A neutral Li vacancy in Li (Im-3m) (54-atom cell) was studied in PBEsol, where its average nearest-neighbor outward relaxation at the defect site equals -0.194 Å and its maximum atomic displacement in the host lattice equals 0.194 Å.

V_{Ti} (q = 0) (next to 6 Ge and 4 Si) in TiGeSi (F222, No. 22) (36-atom simulation cell) was studied in PBEsol, where its average nearest-neighbor outward relaxation at the defect site equals -0.049 Å and its maximum atomic displacement in the host lattice equals 0.119 Å.

A neutral Pb vacancy (site 4 of 4) in Pb7S6Se (C2/m) (28-atom cell) was studied in PBE, where its average nearest-neighbor outward relaxation at the defect site equals 0.153 Å and its maximum atomic displacement in the host lattice equals 0.183 Å.

Within PBEsol, V_{C} (q = 0) in silicon carbide (SiC) (I4/mmm, No. 139) ((001)-oriented, in-plane biaxial strain of +2%, supercell size 32 atoms) is found to have an average nearest-neighbor outward relaxation at the defect site of 0.073 Å and a maximum atomic displacement in the host lattice of 0.088 Å.

V_{Zr} (q = 0) (site 2 of 2) in ordered Hf0.25Zr0.75O2 (Pmm2, No. 25) (24-atom simulation cell) was studied in PBE, where its average nearest-neighbor outward relaxation at the defect site equals 0.542 Å and its maximum atomic displacement in the host lattice equals 1.287 Å.

V_{Y} (q = 0) in AlB2-type yttrium disilicide (24-atom simulation cell) was studied in PBEsol, where its average nearest-neighbor outward relaxation at the defect site equals -0.039 Å and its maximum atomic displacement in the host lattice equals 0.052 Å.

A neutral In vacancy in Na3In (I4/mmm) (32-atom cell) was studied in PBEsol, where its average nearest-neighbor outward relaxation at the defect site equals 0.064 Å and its maximum atomic displacement in the host lattice equals 0.090 Å.

V_{As} (q = 0) (next to 4 In) in ordered In0.5Al0.5P0.25As0.75 (R3m, No. 160) (32-atom simulation cell) was studied in PBEsol, where its average nearest-neighbor outward relaxation at the defect site equals -0.270 Å and its maximum atomic displacement in the host lattice equals 0.590 Å.

A neutral Ge-on-Si antisite (next to 1 Ge and 3 Si) in SiGe (R3m) (under +0.5% of biaxial strain in the (0001) plane ({111} on the underlying cubic axes), 32-atom cell) was studied in PBEsol, where its average nearest-neighbor outward relaxation at the defect site equals 0.037 Å and its maximum atomic displacement in the host lattice equals 0.038 Å.

V_{Ga} (q = 0) (site 3 of 3) in ordered In0.25Ga0.75P (R3m, No. 160) (32-atom simulation cell) was studied in PBE, where its average nearest-neighbor outward relaxation at the defect site equals -0.056 Å and its maximum atomic displacement in the host lattice equals 0.091 Å.

Within r2SCAN, N_{C} (q = 0) (next to 2 Nb and 4 Ti) in Ti2NbCN2 (Amm2, No. 38) (24-atom simulation cell) is found to have an average nearest-neighbor outward relaxation at the defect site of 0.042 Å and a maximum atomic displacement in the host lattice of 0.065 Å.